Calculated properties

| compound | case | theory | remark | log k (base 10, k in s⁻¹) for the surface reaction from the adsorbed state at 400 °C |
|---|---|---|---|---|
| amorphous Al2O3 with 7.2 OH per 100 Å² of surface | reaction MoCl5 → MoCl4* + Cl* at a full inhibitor layer of benzoic acid (bound by PhCOOH + OH* → C7H5O2* + H2O; 4.5 per nm²), less one molecule per cell,, lateral cell area 1.11 nm², under 10 Pa of gas | transition-state theory on rev-vdW-DF2//r2SCAN+rVV10 | not checked against measurements; from a constrained structure, not a true saddle; one patch of a glass that a learned potential made; the slab has a lower form; with estimated vibrations | 0.5 |